Task: estimate the DFT (r2SCAN) result for W2Ir3B5 in No. 44.
Answer: number of electrons in occupied 5d states per W atom 4.8, mean energy of the filled tungsten 5d states measured from the Fermi level -4.06 eV, number of electrons in occupied 5d states per Ir atom 7.8, mean energy of the filled iridium 5d states measured from the Fermi level -4.14 eV, number of electrons in occupied 2p states per B atom 2.5 and mean energy of the filled boron 2p states measured from the Fermi level -5.45 eV

Task: estimate the DFT (r2SCAN) result for Rb3K2IO6 in C2/m.
Answer: number of electrons in occupied 2p states per O atom 5.1 and centre of gravity of the occupied O 2p states with respect to the top of the valence band -1.54 eV

Q: What does DFT (r2SCAN) give for ScTi2ZnN in P4/mmm?
A: The number of electrons in occupied 2p states per N atom is 4.2 and the mean energy of the filled nitrogen 2p states measured from the Fermi level is -5.14 eV.

Q: What does DFT (r2SCAN) give for HfVCu2Ge4 in No. 99?
A: The number of electrons in occupied 4s states per Ge atom is 1.4, the mean energy of the filled germanium 4s states measured from the Fermi level is -9.15 eV, the number of electrons in occupied 4p states per Ge atom is 2.9 and the mean energy of the filled germanium 4p states measured from the Fermi level is -3.86 eV.

Task: estimate the r²SCAN+U result for BeMnPaO5 in No. 15.
Answer: number of electrons in occupied 3d states per Mn atom 4.9, centre of gravity of the occupied Mn 3d states with respect to the top of the valence band -3.23 eV, number of electrons in occupied 6d states per Pa atom 1.5, centre of gravity of the occupied Pa 6d states with respect to the top of the valence band -3.67 eV, number of electrons in occupied 5f states per Pa atom 1.4 and centre of gravity of the occupied Pa 5f states with respect to the top of the valence band -2.04 eV

Task: estimate the DFT (r2SCAN) result for Sc5HfRh6 in No. 65.
Answer: number of electrons in occupied 3d states per Sc atom 1.8, mean energy of the filled scandium 3d states measured from the Fermi level -2.89 eV, number of electrons in occupied 5d states per Hf atom 2.9, mean energy of the filled hafnium 5d states measured from the Fermi level -3.33 eV, number of electrons in occupied 4d states per Rh atom 8.4 and mean energy of the filled rhodium 4d states measured from the Fermi level -3.16 eV

Task: estimate the DFT (r2SCAN) result for Ag5InSn in No. 15.
Answer: number of electrons in occupied 5s states per Sn atom 1.6, mean energy of the filled tin 5s states measured from the Fermi level -7.48 eV, number of electrons in occupied 5p states per Sn atom 3.1 and mean energy of the filled tin 5p states measured from the Fermi level -3.26 eV

Task: estimate the DFT (r2SCAN) result for Zr2MnGa8 in No. 123.
Answer: number of electrons in occupied 4p states per Ga atom 2.0 and mean energy of the filled gallium 4p states measured from the Fermi level -4.06 eV

Q: What does DFT (r2SCAN) give for Ag3Sc3TiS8 in No. 166?
A: The number of electrons in occupied 4d states per Ag atom is 9.9, the centre of gravity of the occupied Ag 4d states with respect to the top of the valence band is -2.91 eV, the number of electrons in occupied 3d states per Sc atom is 1.6, the number of electrons in occupied 3d states per Ti atom is 2.5, the number of electrons in occupied 3p states per S atom is 4.8 and the centre of gravity of the occupied S 3p states with respect to the top of the valence band is -2.80 eV.

Q: What does DFT (r2SCAN) give for MoFe2GaN in No. 123?
A: The number of electrons in occupied 4p states per Ga atom is 2.4, the mean energy of the filled gallium 4p states measured from the Fermi level is -3.67 eV, the number of electrons in occupied 2p states per N atom is 4.2 and the mean energy of the filled nitrogen 2p states measured from the Fermi level is -7.01 eV.

Q: What does r²SCAN+rVV10 give for C4H8AsOPS2 in P-1?
A: The number of electrons in occupied 3p states per S atom is 4.2 and the centre of gravity of the occupied S 3p states with respect to the top of the valence band is -2.04 eV.

Task: estimate the DFT (r2SCAN) result for Sc2Rh5ZnSi2 in No. 127.
Answer: number of electrons in occupied 3d states per Sc atom 1.7, mean energy of the filled scandium 3d states measured from the Fermi level -2.84 eV, number of electrons in occupied 4d states per Rh atom 8.5, mean energy of the filled rhodium 4d states measured from the Fermi level -3.10 eV, number of electrons in occupied 3d states per Zn atom 10 and mean energy of the filled zinc 3d states measured from the Fermi level -7.15 eV

Q: What does r²SCAN+rVV10 give for K6GaAs3 in No. 11?
A: The number of electrons in occupied 3p states per K atom is 6.0, the centre of gravity of the occupied K 3p states with respect to the top of the valence band is -14.97 eV, the number of electrons in occupied 4s states per Ga atom is 1.1, the centre of gravity of the occupied Ga 4s states with respect to the top of the valence band is -6.56 eV, the number of electrons in occupied 4p states per Ga atom is 2.1 and the number of electrons in occupied 4s states per As atom is 1.7.

Q: What does r²SCAN+rVV10 give for C11H23N3OS2 in P-1?
A: The number of electrons in occupied 2p states per C atom is 2.8, the centre of gravity of the occupied C 2p states with respect to the top of the valence band is -5.97 eV, the number of electrons in occupied 1s states per H atom is 0.6, the centre of gravity of the occupied H 1s states with respect to the top of the valence band is -6.00 eV, the number of electrons in occupied 2p states per O atom is 4.7 and the centre of gravity of the occupied O 2p states with respect to the top of the valence band is -4.55 eV.

Task: estimate the DFT (r2SCAN) result for hexagonal close-packed thallium.
Answer: number of electrons in occupied 6s states per Tl atom 1.6, mean energy of the filled thallium 6s states measured from the Fermi level -5.72 eV, number of electrons in occupied 6p states per Tl atom 1.5 and mean energy of the filled thallium 6p states measured from the Fermi level -3.22 eV

Q: What does r²SCAN+rVV10 give for C7H10N2O2 in P-1?
A: The number of electrons in occupied 2p states per N atom is 3.9 and the centre of gravity of the occupied N 2p states with respect to the top of the valence band is -5.21 eV.